Computed values

## reaction NH3* + F* → NH2* + HF* on Ni/Si-terminated NiSi(010) (axes b < a < c)
r²SCAN+rVV10//rev-vdW-DF2 results
remark: the same calculation in rev-vdW-DF2 missed its lab check
energy barrier measured from the isolated adsorbed reactants: 1.86 eV

## the reaction Ir(MeCp)(cod)* + O* → Ir(cyclo[C(CH2)CHCHCHCH])(cod)* + OH* on Ir(100), cod: 1,5-cyclooctadiene
rev-vdW-DF2 results
remark: this method missed its lab check
energy barrier measured from the isolated adsorbed reactants: 0.38 eV

## the reaction NH3* + Cl* → NH2* + HCl* on Ru(0001) precovered with 5.9 Cl per nm², 1.02 nm² cell
r²SCAN+rVV10//rev-vdW-DF2 results
remark: the same calculation in rev-vdW-DF2 missed its lab check on clean surfaces' barriers
energy barrier measured from the isolated adsorbed reactants: 2.05 eV
activation energy of the reverse reaction from the separately adsorbed products: 0.51 eV

## iodine-assisted abstraction NH3* + I* → NH2* + HI* on Mo(110) precovered with 6.2 I per nm², lateral cell area: 1.12 nm²
rev-vdW-DF2 results
remark: this method missed its lab check on clean surfaces' barriers; the barrier may be too high, as the path starts above the reactants' lowest state
energy barrier measured from the isolated adsorbed reactants: 1.91 eV
activation energy of the reverse reaction from the separately adsorbed products: 0.36 eV

## reaction Ti(N(CH3)2)2Cl2* + Si* → Ti(N(CH3)2)2Cl* + SiCl* on Si/Ti-terminated C54-TiSi2(131) (axes a < b < c)
optB88-vdW//rev-vdW-DF2 results
remark: the same calculation in rev-vdW-DF2 missed its lab check; the saddle has no imaginary mode on a rigid slab; the barrier may be too low, as DFT didn't follow the whole path
energy barrier measured from the isolated adsorbed reactants: 1.33 eV

## the reaction ScBr3* + Si* → ScBr2* + SiBr* on Sc/Si-terminated ScSi(010) (axes c < a < b)
rev-vdW-DF2 results
remark: this method missed its lab check
energy barrier measured from the isolated adsorbed reactants: 1.71 eV

## the reaction TaI5* + Al* → TaI4* + AlI* on Al-terminated Al3Ta(110) precovered with 17.2 Al per nm², 1.4 nm² cell
rev-vdW-DF2 results
remark: this method missed its lab check on clean surfaces' barriers; the surface itself rearranges; close to its periodic image, so may depend on the cell's size; the barrier may be too low, as DFT didn't follow the whole path; a lower minimum lies just before the saddle; DFT didn't follow the whole path
energy barrier measured from the isolated adsorbed reactants: 0.23 eV

## reaction between surface-bound N2H4 and one iodine adatom to give NH2NH and HI, both adsorbed, on the N-terminated (10-11) face of epsilon-phase TaN
rev-vdW-DF2 results
remark: this method missed its lab check
energy barrier measured from the isolated adsorbed reactants: 1.59 eV

## reaction HfCp2Cl2* + SiH3* → HfCp2Cl* + SiH3Cl* on Si-terminated HfSi(210) (axes b < c < a)
optB88-vdW//rev-vdW-DF2 results
remark: the same calculation in rev-vdW-DF2 missed its lab check; only an estimate, as no saddle converged
energy barrier measured from the isolated adsorbed reactants: 1.21 eV

## the reaction Al(C2H5)2* + Ti(CH3)Cl3* → Al(C2H5)2Cl* + Ti(CH3)Cl2* on Al-terminated Al3Ti(110)
RPBE//rev-vdW-DF2 results
remark: further bonds break past the saddle
energy barrier measured from the isolated adsorbed reactants: 0.69 eV

## NH3* + I* → NH2* + HI* reaction on η2-phase CuAl(001) (Al/Cu-terminated, b < c < a)
optB88-vdW//rev-vdW-DF2 results
remark: the same calculation in rev-vdW-DF2 missed its lab check; a lower minimum lies just before the saddle
energy barrier measured from the isolated adsorbed reactants: 1.94 eV

## the reaction SiN(CH3)2* + H* → HN(CH3)2* + Si* on Co/Si-terminated CoSi2(110)
r²SCAN+rVV10//rev-vdW-DF2 results
remark: the same calculation in rev-vdW-DF2 missed its lab check; the saddle is only one stage's, and another may be higher; DFT didn't follow the whole path
energy barrier measured from the isolated adsorbed reactants: 1.54 eV

## the reaction Al(CH3)3Cl* + Rh(CO)2* → Al(CH3)2Cl* + Rh(CH3)(CO)2* on Rh(100)
r²SCAN+rVV10//rev-vdW-DF2 results
remark: the same calculation in rev-vdW-DF2 missed its lab check; the path may rise further; a lower minimum lies just before the saddle; only an estimate, as no saddle converged; further bonds break past the saddle
energy barrier measured from the isolated adsorbed reactants: 0.26 eV

## CH3CH(CH3)CH3 formation on Al/Ru-terminated RuAl(110) via Al(CH3CH(CH2)CH3) + H → Al + CH3CH(CH3)CH3 (all species adsorbed)
r²SCAN+rVV10//rev-vdW-DF2 results
remark: the same calculation in rev-vdW-DF2 missed its lab check; the slab's lower magnetic state isn't used
energy barrier measured from the isolated adsorbed reactants: 1.85 eV

## surface step HfF4* + H* → HfF3* + HF* on the Hf/N-terminated (100) face of HfN
r²SCAN+rVV10//rev-vdW-DF2 results
remark: the same calculation in rev-vdW-DF2 missed its lab check; a lower path, on which other bonds change too, may exist; freeing the products takes more than this barrier; a lower minimum lies just before the saddle; only an estimate, as no saddle converged; a reactant or product has no intact minimum
energy barrier measured from the isolated adsorbed reactants: 3.04 eV

## reaction Co(tmeda)Cl2* + O* → Co(CH3N(CH3)CH2CHN(CH3)CH3)Cl2* + OH* on Co(0001), tmeda: tetramethylethylenediamine
r²SCAN+rVV10//rev-vdW-DF2 results
remark: the same calculation in rev-vdW-DF2 missed its lab check; a bond is so stretched that an adsorbate may be little more than its pieces; its magnetic state may differ from rev-vdW-DF2's; the barrier may be far too high, as the path may not begin at the reactant's lowest pose; further bonds break past the saddle
energy barrier measured from the isolated adsorbed reactants: 2.85 eV

## CH2CH(CH2)O* + O* → CH2CH(CH)O* + OH* on Pt(111)
rev-vdW-DF2 results
remark: this method missed its lab check
energy barrier measured from the isolated adsorbed reactants: 1.35 eV

## the reaction H2* + Cl* → HCl* + H* on Co/Si-terminated CoSi(100) precovered with 8.5 Cl per nm², 1.17 nm² cell
RPBE//rev-vdW-DF2 results
remark: the surface itself rearranges; the layer rearranges into a higher form than its reference, and a lower one may exist; the barrier may be too high, as the path starts above the reactants' lowest state
energy barrier measured from the isolated adsorbed reactants: 0.76 eV

## reaction Si2H6* + Cl* → SiH3SiH2* + HCl* on Si-terminated IrSi(011) (axes b < a < c) precovered with 8.9 Cl per nm², lateral cell area: 1.57 nm²
r²SCAN+rVV10//rev-vdW-DF2 results
remark: the same calculation in rev-vdW-DF2 missed its lab check on clean surfaces' barriers
energy barrier measured from the isolated adsorbed reactants: 1.44 eV
activation energy of the reverse reaction from the separately adsorbed products: 2.52 eV

## the reaction MoBr4* + SiH3* → MoBr3* + SiH3Br* on Si-terminated Mo5Si3(110)
RPBE//rev-vdW-DF2 results
remark: close to its periodic image, so may depend on the cell's size
energy barrier measured from the isolated adsorbed reactants: 1.28 eV

## reaction Si3H8* + Cl* → SiH3SiH2SiH2* + HCl* on Si-terminated NbSi2(10-12) precovered with 9.1 Cl per nm², lateral cell area: 1.53 nm²
r²SCAN+rVV10//rev-vdW-DF2 results
remark: the same calculation in rev-vdW-DF2 missed its lab check on clean surfaces' barriers; the surface itself rearranges; an adsorbed state may be short-lived; it may split as it lands; the layer rearranges into a higher form than its reference, and a lower one may exist; the layer has a lower arrangement that the search missed; the barrier may be too high, as the path starts above the reactants' lowest state; the search may have missed a lower arrangement of the layer; may include a further rebuilding of the surface
energy barrier measured from the isolated adsorbed reactants: 2.68 eV

## the reaction Al(CH3)2Cl* + ZrF4* → Al(CH3)2ClF* + ZrF3* on Al-terminated D023-ZrAl3(110)
rev-vdW-DF2 results
remark: this method missed its lab check; only an estimate, as no saddle converged; further bonds break past the saddle
energy barrier measured from the isolated adsorbed reactants: 1.39 eV

## reaction H2* + Cl* → HCl* + H* on Al/Cu-terminated θ-CuAl2(101)
optB88-vdW//rev-vdW-DF2 results
remark: the same calculation in rev-vdW-DF2 missed its lab check
energy barrier measured from the isolated adsorbed reactants: 1.34 eV

## surface reaction MoBr4* + SiCl3* → MoBr3* + SiBrCl3* on the Si-terminated (10-11) surface of hexagonal MoSi2
r²SCAN+rVV10//rev-vdW-DF2 results
remark: the same calculation in rev-vdW-DF2 missed its lab check; the surface itself rearranges
energy barrier measured from the isolated adsorbed reactants: 1.99 eV

## CH2CHCH2O* + O* → CH2CHCHO* + OH* on Ni(111)
RPBE//rev-vdW-DF2 results
energy barrier measured from the isolated adsorbed reactants: 1.24 eV

## CHCHCHCHCHCH* + O* → CHCHCHCHCCH* + OH* on W(110)
RPBE//rev-vdW-DF2 results
energy barrier measured from the isolated adsorbed reactants: 1.68 eV

## reaction Al(N(CH3)2)3* + Ni(tmeda)Cl2* → Al(N(CH3)2)3Cl* + Ni(tmeda)Cl* on Al-terminated NiAl(100), tmeda: tetramethylethylenediamine
optB88-vdW//rev-vdW-DF2 results
remark: the same calculation in rev-vdW-DF2 missed its lab check; a much lower path may exist
energy barrier measured from the isolated adsorbed reactants: 2.17 eV

## AlCl* + H* → Al* + HCl* on the Al-terminated Ni2Al3(10-11) surface
RPBE//rev-vdW-DF2 results
remark: probably too high; only an estimate, as no saddle converged
energy barrier measured from the isolated adsorbed reactants: 2.28 eV

## reaction Si2H6* + I* → SiH3SiH2* + HI* on Si-terminated Mo3Si(110) precovered with 5.9 I per nm², lateral cell area: 1.35 nm²
RPBE//rev-vdW-DF2 results
remark: it may split as it lands; the barrier may be too high, as the path starts above the reactants' lowest state; the layer rearranges into a higher form than its reference, and a lower one may exist
energy barrier measured from the isolated adsorbed reactants: 2.05 eV

## reaction H2* + Cl* → HCl* + H* on Ni-terminated δ-Ni2Si(100) (axes b < a < c) precovered with 5.7 Cl per nm², lateral cell area: 1.05 nm²
rev-vdW-DF2 results
remark: this method missed its lab check on clean surfaces' barriers
energy barrier measured from the isolated adsorbed reactants: 1.06 eV